| crystal | symmetry | case | functional | remark | result | measured |
|---|---|---|---|---|---|---|
| Ta4CN3 | P-6m2, No. 187 | - | r2SCAN meta-GGA | - | density of states within about 0.4 eV of the Fermi energy 0.349 states/eV per atom | - |
| BaGa3Si | I4mm | neutral Ba interstitial, 45-atom cell, from the pure elements | r2SCAN meta-GGA | doubtful | E_f 4.0 eV | - |
| ordered ReS0.5SeTe0.5 | P-1, No. 2 | - | PET-OMat-S+D3(BJ) (machine-learned potential) | - | ΔEf -0.4 eV/atom | - |
| CaRh2GaGe | P4/nmm | (100) surface, 6.2 Å film | r2SCAN meta-GGA | - | γ_surf 1.3 J/m^2 | - |
| (1 1 0)-oriented CaLaYAg surface | P4mm, No. 99 | 7.7 Å thick layer | HSE06 hybrid DFT | doubtful: it includes the strain energy of another functional's geometry | γ_surf 0.7 J/m^2 | - |
| BaMg | P4/mmm, No. 123 | - | DFT-LDA | - | density of states within about 0.2 eV of the Fermi energy 0.775 states/eV per atom; mean carrier speed at the Fermi energy 5.459 10⁵ m/s | - |
| Ba2AgGa3 | Fmmm, No. 69 | Rb_Ba (next to 2 Ag and 10 Ga), 1/8 substitution | BEEF-vdW | doubtful: it includes the strain energy of another functional's geometry | substitution energy 1.5 eV | - |
| Sc3Te4 | P-1 | I substituting for Te (4-fold site), 1 in 20 | HSE06 hybrid DFT | - | density of states within about 0.4 eV of the Fermi energy 0.373 states/eV per atom | - |
| ordered In0.5Ga0.5P0.5Sb0.5 | Pmm2, No. 25 | - | r2SCAN meta-GGA | - | lattice parameter along the a axis 4.226 Å; lattice parameter b 4.251 Å; cell length c 12.07 Å; theoretical density 5.165 g/cm^3; average nearest-neighbour interatomic distance 2.568 Å; shortest interatomic distance 2.447 Å | - |
| Nb5W4Al | P4/mmm | - | DFT (PBEsol) | - | softest optical mode frequency at q = 0 (negative if unstable) 53.46 cm⁻¹ | - |
| ordered In0.6Al0.4P0.6As0.4 | Imm2, No. 44 | - | MACE-MPA-0+D3(BJ) (machine-learned potential) | - | average volume per atom 24 Å³ per atom | - |
| (1 0 0)-oriented YPd2Si surface | Pnma, No. 62 | 10.9 Å thick layer | DFT (PBEsol) | - | WF 4.5 eV | - |
| YMoW3Cu3O12 | R-3, No. 148 | - | MACE-MPA-0 (machine-learned potential) | - | average volume per atom 12 Å³ per atom | - |
| Rh3Sn | Pm-3m, No. 221 | Zn_Sn, 25% Zn doping | DFT-LDA | - | density of states within about 0.4 eV of the Fermi energy 1.158 states/eV per atom | - |
| ordered LuSe0.75S0.25 | Pm-3m, No. 221 | - | DFT (PBEsol) | - | ΔEf -1.7 eV/atom | - |
| Hf2TaNbGe2 | Immm | (100) surface, 5.7 Å film | HSE06 hybrid DFT | - | WF 4.0 eV | - |
| CrFe5Ni6 | C2/m | - | PET-OMat-S (machine-learned potential) | - | compression modulus 165 GPa | - |
| (0 1 0)-oriented YNiZn3 surface | P21/m, No. 11 | 4.0 Å thick layer | DFT-LDA | doubtful: it includes the strain energy of another functional's geometry | γ_surf 1.4 J/m^2 | - |
| Ag21Al2Sn | Immm, No. 71 | - | DFT (PBEsol) | - | average volume per atom 17 Å³ per atom | - |
| Y3Al2N5 | Immm | - | r2SCAN meta-GGA | - | theoretical density 5.214 g/cm^3; average nearest-neighbour interatomic distance 2.214 Å; lattice parameter along the a axis 3.232 Å; lattice parameter b 4.738 Å; cell length c 16.25 Å; mean Al–neighbor distance (6 nearest neighbors) 2.259 Å | - |
| ordered CuTe0.5S0.5 | P21, No. 4 | - | PET-OMAD-S (machine-learned potential) | - | average volume per atom 20 Å³ per atom | - |
| (1 0 0)-oriented Ba3AuAg3 surface | C2/m, No. 12 | 11.2 Å thick layer | r2SCAN meta-GGA | - | density of states within about 0.2 eV of the Fermi energy 0.603 states/eV per atom | - |
| (0 1 0)-oriented ordered CdS0.4Se0.2Te0.4 surface | Cm, No. 8 | 8.7 Å thick layer | HSE06 hybrid DFT | - | average nearest-neighbour interatomic distance 2.569 Å; film thickness t from the outermost nuclear positions 7.353 Å; shortest interatomic distance 2.472 Å | - |
| chalcopyrite CuAlSe2 | - | Fe_Cu, 1/8 substitution | PBEsol+SOC | - | total spin moment per cell 3.064 Bohr magnetons; largest atomic spin magnetic moment 2.661 Bohr magnetons; largest orbital moment magnitude on any atom 0.130 Bohr magnetons | - |
| RuRh3 | I4/mmm | - | HSE06 hybrid DFT | - | density of states within about 0.2 eV of the Fermi energy 0.827 states/eV per atom | - |
| Ag12Sn3Sb | Fmm2, No. 42 | - | PET-OMat-S (machine-learned potential) | - | ΔEf 0.0 eV/atom | - |
| Ti2Co3Ga | P-3m1, No. 164 | - | r2SCAN+rVV10 | - | density of states within about 0.4 eV of the Fermi energy 0.357 states/eV per atom; degree of spin polarisation around EF 75.89 %; largest atomic spin magnetic moment 1.226 Bohr magnetons | - |
| scheelite-type BaWO4 | - | neutral F_i, 24 atoms per supercell | r2SCAN meta-GGA | - | largest host-atom relaxation distance 1.135 Å | - |
| (0 1 0)-oriented CaYRhGa surface | Amm2, No. 38 | 6.0 Å thick layer | HSE12s | doubtful: it includes the strain energy of another functional's geometry | γ_surf 1.0 J/m^2 | - |
| PbCdBr2I2 | C2/m, No. 12 | two-dimensional (2D) nanosheet, 3-layer-thick film | rVV10 | - | directional harmonic mean hole mass ⟨1/mh*⟩⁻¹ 0.672 mₑ | - |
| (11-20)-oriented ordered Ba0.5Ca0.5AuAs surface | P-3m1, No. 164 | 4.5 Å thick layer | HSEsol+SOC | - | calculated electronic band gap 1.1 eV | - |
| (1 0 0)-oriented CuInTe2 surface | Pmn21, No. 31 | 11.0 Å thick layer | HSE06 hybrid DFT | - | calculated electronic band gap 1.3 eV | bulk CuInTe2 (chalcopyrite, I-42d): band gap 0.95 eV (298 K) |